DFT results

AgGa4Al7 in P-3m1 by r²SCAN -> bulk resistivity times mean free path along the axis where the product is largest 8.74 ×10⁻¹⁶ Ω m²
copper sulfide CuS in P6₃mc by r²SCAN -> bulk resistivity times mean free path along the axis where the product is largest 9.60 ×10⁻¹⁶ Ω m²
Co-Rh-Ir compound CoRh₅Ir₆ in Immm by r²SCAN -> bulk resistivity times mean free path along the axis where the product is largest 8.85 ×10⁻¹⁶ Ω m²
titanium telluride TiTe₂ in P6₃mc by r2SCAN+rVV10 -> bulk resistivity times mean free path along the axis where the product is largest 311 ×10⁻¹⁶ Ω m²
La-In compound La₃In₂ in P4/mbm by r²SCAN -> bulk resistivity times mean free path along the axis where the product is largest 29.8 ×10⁻¹⁶ Ω m²
barium palladium germanide Ba₄Pd₃Ge in Pmm2 by r²SCAN -> bulk resistivity times mean free path along the axis where the product is largest 121 ×10⁻¹⁶ Ω m²
Sc-Mg-Rh-Ir compound Sc₄MgRhIr₂ in R3̄m by r²SCAN -> bulk resistivity times mean free path along the axis where the product is largest 23.2 ×10⁻¹⁶ Ω m²
Er3Pd7P4 in C2/m by r²SCAN -> bulk resistivity times mean free path along the axis where the product is largest 36.4 ×10⁻¹⁶ Ω m²
yttrium aluminum silicide Y₂AlSi₃ in Fmmm by r²SCAN -> bulk resistivity times mean free path along the axis where the product is largest 17.9 ×10⁻¹⁶ Ω m²
Mn-Pt-Cu compound Mn₂Pt₄Cu₃ in C2/m by r²SCAN -> bulk resistivity times mean free path along the axis where the product is largest 26.5 ×10⁻¹⁶ Ω m²
Ti2Mn4Zn3C3 in C2/c by r²SCAN -> bulk resistivity times mean free path along the axis where the product is largest 94.4 ×10⁻¹⁶ Ω m²
lanthanum yttrium phosphide LaY₃P₄ in Cmmm by r²SCAN -> bulk resistivity times mean free path along the axis where the product is largest 190 ×10⁻¹⁶ Ω m²